r2SCAN+U run on Cs3Fe2F9 (P63/mmc, hexagonal) finished: bulk modulus = 25 GPa
r²SCAN run on L12 Fe3Ga finished: bulk modulus = 173 GPa
r²SCAN run on Ba2Ag4Cd5 (Fmmm, orthorhombic) finished: bulk modulus = 47 GPa
r²SCAN run on Sc3InO6 (R3, rhombohedral) finished: bulk modulus = 186 GPa
r²SCAN run on Ca2TiO4 (I4/mmm, tetragonal) finished: bulk modulus = 155 GPa
r²SCAN run on dicalcium phosphate (CaHPO4) (P1, triclinic) finished: bulk modulus = 80 GPa
r2SCAN+rVV10 run on Mg2Pt5Si3 (Cmc21, orthorhombic) finished: bulk modulus = 170 GPa
GGA-PBEsol run on Ti3VC4 (Cmmm, orthorhombic) finished: bulk modulus = 284 GPa
r2SCAN+rVV10 run on RbGaSe3 (P21/c, monoclinic) finished: bulk modulus = 15 GPa
r²SCAN run on RbAgBi2O4 (C2/m) finished: bulk modulus = 27 GPa
r2SCAN+U run on Sr2BiV3O11 (P-1, triclinic) finished: bulk modulus = 70 GPa
r²SCAN run on Mo11RuSi24 (P1) finished: bulk modulus = 219 GPa
r²SCAN run on Y11Al20MoO48 (F222, orthorhombic) finished: bulk modulus = 188 GPa
r2SCAN+rVV10 run on CaZrTeO6 (P312, trigonal) finished: bulk modulus = 108 GPa
r²SCAN run on NbRuB (Pmma) finished: bulk modulus = 288 GPa
r2SCAN+rVV10 run on MnHg8As7P8 (Cm, monoclinic) finished: bulk modulus = 33 GPa